{"compound": "PdLi2Br6", "space_group": "P-31m", "method": "r²SCAN+rVV10", "hole eff. mass (ab plane) [mₑ]": 4.7, "c-axis hole effective mass [mₑ]": 2.0}